Simulation summary

* Zr2Fe3Ge in P6_3/mmc, uniaxial [0001] strain of +3%: PBE density of states within about 0.4 eV of the Fermi level 0.629 states/eV per atom, spin polarisation near the Fermi level -4.46 %, largest spin moment on one atom 1.835 μB, energy relative to the unstrained cell 9.344 meV/atom, uniaxial stress, positive in tension 6.600 GPa
* WAl5 in P6_322: PBEsol density of states within about 0.4 eV of the Fermi level 0.174 states/eV per atom
* rhombohedral Sb in R-3m: PBEsol (remark: doubtful) density of states within about 0.4 eV of the Fermi level 0.185 states/eV per atom
* Ni3Sb2PCl in C2: r2SCAN+rVV10+SOC density of states within about 0.4 eV of the Fermi level 0.484 states/eV per atom